First-principles data

r2SCAN gives the AgCu5Zn4 (101) surface [P4/mmm] (8.6 Å film) a mean nearest-neighbour (NN) spacing of 2.502 Å, a film thickness (nucleus to nucleus) of 7.629 Å and a shortest interatomic distance d_min of 2.424 Å.
r2SCAN predicts that BaZrO3 [I4/mcm] has a cell parameter a of 5.945 Å and a c of 8.412 Å.
PET-OMat-S (machine-learned potential) predicts that a neutral Sn antisite on the Ni site (SnNi) in Ni3InSnSe2 [R-3m] (28-atom cell, from the pure elements) has an E_f of 2.30 eV.
r2SCAN+SOC gives Hf2InN [R3m] an electronic DOS in a window of about ±0.2 eV centered on the Fermi energy of 0.357 states/eV per atom and an average Fermi velocity of 4.946 10⁵ m/s.
PBEsol predicts that the neutral Ga vacancy (VGa) in ordered Sc0.5Ga0.5N [C2/m] (32-atom cell, from the pure elements) has an E_f of 5.15 eV.
r2SCAN+rVV10 predicts that a sheet of HfSnPtS6 [P312] (1 layer) has a cleavage energy of 0.25 J m-2.
HSE06 gives the YCuS2 (100) surface [Pnma] (6.6 Å film) a mean nearest-neighbour (NN) spacing of 2.378 Å, a film thickness (nucleus to nucleus) of 5.550 Å and a shortest interatomic distance d_min of 2.294 Å.
r2SCAN gives ZrTiCo2Ge2 [Pmn21] an electronic DOS in a window of about ±0.4 eV centered on the Fermi energy of 0.703 states/eV per atom and a mixing energy relative to ZrCoGe and TiCoGe in the Pnma structure of 16.83 meV/atom.
EV93 gives the Tl2HfSe3 (010) surface [P21/m] (7.9 Å film) an ionization potential (IP) of 4.99 eV.
PBEsol gives Sb replacing Cd (SbCd) in CdZn4SeTe4 [Cm] (1 in 5) a total spin moment m_s of the cell of 1 Bohr magnetons and a highest spin magnetic moment among all atomic sites of 0.297 Bohr magnetons.
r2SCAN+SOC predicts that a neutral In antisite on the Zn site (InZn) (site 3 of 3) in Zn12In [C2/m] (26-atom cell, In-rich) (remark: doubtful: it includes the strain energy of another functional's geometry) has an E_f of 0.28 eV.
AM05 predicts that a neutral Bi interstitial in Zr8Bi [I4/mmm] (27-atom cell, Zr-rich) (remark: doubtful: it includes the strain energy of another functional's geometry) has an E_f of 3.91 eV.